Calculated properties

[PET-OMat-S (machine-learned potential)] AgCdInS3 in Cm: G_Hill = 15.85 GPa, VRH Young's modulus = 43.12 GPa, Poisson's ratio from the Hill-averaged bulk and shear moduli = 0.360, longitudinal wave velocity of the polycrystalline aggregate = 3.942 km/s, S-wave velocity of the polycrystalline material = 1.844 km/s, θD from the mean sound velocity = 209.7 K
[PBEsol] ordered Bi₃CuSi₀.₅Ge₀.₅Se₇ in #143: E_f = -0.31 eV per atom
[PBEsol] BeZn2Se2Te in P3m1, (11-20) surface, 4.0 Å film: calculated Eg = 2.68 eV
[PBEsol] Sn₄ZnRh₂ in #166 (remark: without LO-TO splitting): highest phonon wavenumber at q = 0 (without LO–TO splitting) = 227 cm-1
[vdW-DF] AlCsH₂ in #63 (remark: doubtful: it includes the strain energy of another functional's geometry): E_f = -0.43 eV per atom
[HSE06] RhBa₂ in #164, (11-20) face, slab thickness = 11.1 Å: vacuum work function = 2.19 eV
[HSE06@PBE] Bi₂AgS₃Cl in #11, (010) face, slab thickness = 9.9 Å: calculated Eg = 2.07 eV
[N12] NiCuPd₄Co₂Fe₈ in #139: near-Fermi-level density of states (DOS, window half-width ≈ 0.4 eV) = 0.969 states/eV per atom, spin polarization near the Fermi level = -47.29 %, maximum local spin moment = 2.610 μB
[r2SCAN] Sr3MgIn2, (110) film, about 9 Å thick, with Sn for the outermost In: vacuum work function = 3.12 eV
[MS-B86bl] Zn₃IrHf₄ in #47: near-Fermi-level density of states (DOS, window half-width ≈ 0.4 eV) = 0.537 states/eV per atom
[r2SCAN] NbPt12Al3 in P4/mmm, neutral Pt vacancy (site 1 of 5), 32-atom cell: near-Fermi-level density of states (DOS, window half-width ≈ 0.4 eV) = 0.417 states/eV per atom
[MN12-SX] Cs3CdH5 in I4/mcm: calculated widest gap in the density of states around EF = 2.954 eV, calculated E_gap (HOMO-LUMO) = 2.954 eV